First-principles data

Crystal  System  Theory  Remark  Average carbon–copper distance for the bonds that attach the adsorbate to the surface [Å]  Mean Bader charge of the largest adsorbed fragment of a molecule [e]  Change in cell dipole moment relative to the uninhibited surface, positive with the positive end outward [e Å]
clean Cu(111)  full inhibitor layer of 1-hexene (bound by BuCHCH2 → C6H11* + ½ H2), 2.7 molecules per nm² in a 1.48 nm² surface cell  r2SCAN+rVV10  the full layer is unfavourable at 200 °C and 100 Pa  2.12  -0.33  1.14